Simulation summary

HfZrNb2Sn2 [I4mm] / PET-OMat-S (machine-learned potential) / ΔEf: -0.3 eV atom⁻¹
intermetallic TiCu3(10-10) slab [P63/mmc, #194], 9.2 Å thin film / r2SCAN / E_surf: 1.6 J/m2
intermetallic Ti2CuAl3 [P3m1, #156], Cu-site Au, 1 in every 4 substituted / HSE06 (remark: doubtful: it includes the strain energy of another functional's geometry) / substitution energy: -0.9 eV
Hf2NbMoC4 (hafnium niobium molybdenum carbide) [R3m, #160], (11-20) facet, 8.0 Å thin film / r2SCAN+D3(BJ)+SOC / density of states within about 0.2 eV of the Fermi energy: 0.327 states/eV per atom
CdIn4P4Se(11-20) slab [R3m, #160], 4.2 Å thin film / PBEsol / E_surf: 0.5 J/m2
LaCrF6 [Fm-3m], (001) surface, 12.6 Å film / PBEsol+U / maximum spin magnetic moment on a single atom: 2.807 μ_B
KNa2ScI6 (potassium sodium scandium iodide) [R3, #146], neutral vacancy on the I sublattice (site 2 of 2), simulation box of 30 atoms / r2SCAN+D3(BJ) / cell spin magnetic moment: 1 μ_B / maximum spin magnetic moment on a single atom: 0.620 μ_B
MnP-type PdSi [Pnma] / HSE06 / computed energy band gap: 0.0 eV; vs measured: band gap 0 eV (B31, a metal, no gap)
Mn4Ir7Ge6 (manganese iridium germanide) [Im-3m, #229], Mn-site Fe, 1 in every 8 substituted / PBEsol (remark: not the ground state) / substitution energy: 0.7 eV
Ti4FeRh [P4/mmm] / PET-OMat-S (machine-learned potential) / GH: 66.73 GPa / Young's modulus E in the Hill approximation: 174.5 GPa / elastic constant C11: 261.9 GPa / elastic constant C12: 89.47 GPa / elastic constant C13: 109.0 GPa / elastic constant C33: 222.8 GPa
theta-Al2O3 [C2/m, #12], Al-site Ni (4-fold site), 1 in every 16 substituted / HSE06 / computed widest band gap in the vicinity of the Fermi level: 3.071 eV / computed electronic gap between occupied and empty levels: 3.071 eV / cell spin magnetic moment: 3 μ_B / maximum spin magnetic moment on a single atom: 2.067 μ_B; vs measured: undoped Al2O3 (θ, C2/m): band gap 7.4 eV
intermetallic Mo3IrPt2(100) slab [P2/m, #10], 9.7 Å thin film / r2SCAN+D3(BJ) / computed energy band gap: 0.0 eV
MgS [P42/mnm], Te substituting for S, 1 in 16 / DD-r2SCANH / computed widest band gap in the vicinity of the Fermi level: 4.927 eV / computed electronic gap between occupied and empty levels: 4.927 eV
ScAgSe2 (scandium silver selenide) [P212121, #19], (100) facet, 4.0 Å thin film / HISS+SOC / VBM depth below vacuum: 6.6 eV
ordered ScPtGa1.5Al0.5 [Cm, #8] / SevenNet-0 (machine-learned potential) / ΔEf: -0.9 eV atom⁻¹
Cs3IrF6 (cesium iridium fluoride) [C2/m, #12] / HSE06 / volume per atom: 22 Å³/atom
intermetallic Co2AgCu2Al5(010) slab [Cm, #8], 6.0 Å thin film / PBEsol / work function: 4.6 eV
MnB4 (manganese boride) [Pnnm, #58], (010) facet, 8.0 Å thin film / PBEsol+DMFT / computed energy band gap: 0.0 eV
NaLiZnSe2 (sodium lithium zinc selenide) [C2/m, #12], (010) facet, 6.1 Å thin film / AM05 / EA: 3.0 eV
Ta2WMo2 [Fmm2], neutral Ta-on-W antisite, 35-atom cell / r2SCAN (remark: doubtful: the result may have an error that comes from the set-up or the analysis) / average displacement of first-nearest-neighbor atoms away from the defect site: 0.013 angstrom
Cd3ZnSTe3 [R3m], (11-20) surface, 4.4 Å film / r2SCAN / EA: 3.3 eV
full-Heusler HfCo2Ga / HSE03 / density of states within about 0.4 eV of the Fermi energy: 0.659 states/eV per atom / spin polarization P close to the Fermi level: -31.18 % / maximum spin magnetic moment on a single atom: 1.330 μ_B
Mg6In2Ga [Immm] / LDA (remark: doubtful: it includes the strain energy of another functional's geometry) / mixing enthalpy with respect to I4/mmm Mg8Ga and I4/mmm In8Ga: -92.86 meV per atom
intermetallic Au5In(110) slab [P2/m, #10], 11.4 Å thin film / LDA (remark: doubtful: the cells may differ in a second way, such as a distortion that only some of them made, so their differences needn't come from the stated change) / work function: 5.1 eV